According to HISS + transition-state theory with a kT/h prefactor, vacant O site near the boundary between non-crystalline ZrO2 and non-crystalline Al2O3 (5.4 Å into the amorphous ZrO2 from interface 1, total charge +1, reaction: H in the O vacancy → the vacancy + H on a nearby anion) (remark: one path at one site in one model; not checked against measurements) has an order of magnitude, log10(k/s⁻¹), of the forward rate with zero-point vibrational energy correction at 125 °C of -16.1 and an order of magnitude, log10(k/s⁻¹), of the forward rate with zero-point vibrational energy correction at 400 °C of -4.0. According to RPBE ΔSCF on r2SCAN+rVV10 geometries, a surface Ti atom (bonded to 8 Si, and to N of the adsorbate; 0.2 Å above the adsorbate-free surface's top heavy atom; one of 2 alike) beside intact adsorbed HfCp(NMe2)3 on clean (001)-oriented C54 TiSi2 surface (coverage 0.64 per nm²) (remark: its lab check passed, but had no case like this; the thin slab distorts; the surface is metastable, as it has a lower form; partly dissociated, with a bond stretched by over 18%) has a Ti 2p3/2 BE shift from the substrate signal of 0.68 eV. At the harmonic transition-state theory on RPBE//rev-vdW-DF2 level, the reaction cyclo[CH2CH2CHCHCH]* → CpH* + H* on Si-terminated HfSi(210) (axes b < c < a) shows a log₁₀ of the forward rate constant kf (s⁻¹) at 200 °C of 6.9, a log₁₀ of the forward rate constant kf (s⁻¹) at 300 °C of 8.0, a log₁₀ of the forward rate constant kf (s⁻¹) at 400 °C of 8.8 and a log10 of the reverse reaction rate per site in s⁻¹ at unit coverages and 300 °C of 9.6. According to r2SCAN+rVV10, one Al atom on free-standing pristine monolayer 1H-MoSe2 (at the transition state for passing through) has an absolute out-of-plane displacement from the sheet mid-plane of 0.79 Å, a q_Bader(Al) of 2.11 e, an Al magnetic moment (Hirshfeld) of 0.06 μ_B, a net spin moment of 1 μ_B, a nearest-neighbor Al–Se distance of 2.24 Å and a nearest-neighbor Al–Mo distance of 2.47 Å.